In3AlP2As2 (Cm) | HSE | average bond length from In to its 4 closest atoms: 2.593 Å
full-Heusler GaCo2Ti | HSE (remark: doubtful) | theoretical band gap: 0.00 eV
Cs3KBeBi2 (R3m) | GGA-PBEsol (remark: doubtful) | mean clamped-ion dielectric constant: 5.692 | directionally averaged long-wavelength refractive index: 2.386
AgZrHfMg (P4mm, #99) | r²SCAN | ρ(300 K): 17.0 μΩ cm
vacancy-ordered double perovskite HfCs2Br6 (Fm-3m, #225) | SCAN | atomic volume: 35.9 Å3/atom
Sn3GeO8 (P-4m2, #115), +2% biaxial strain in the (110) plane | r²SCAN | atomic volume: 13.0 Å3/atom
Ba9TeSe2 (C2/m, #12) | GGA-PBEsol | enthalpy of formation: -0.88 eV/atom
MgCd2Se3 (Cmc21), -2% biaxial strain in the (001) plane | PET-OMAD-S (machine-learned potential) | strain energy per atom: 5.369 meV per atom | average in-plane stress (tensile positive): -1.571 GPa
Hf2AlC MAX phase (P63/mmc) | HSE03 | theoretical band gap: 0.00 eV
AlGaIn2P4 (R3m, #160) | r²SCAN | atomic volume: 23.0 Å3/atom
AlMo2VN4 (P3m1, #156) | MS1 | theoretical band gap: 0.00 eV
Na4Se3S (P3m1, #156) | PBE0 | theoretical band gap: 2.33 eV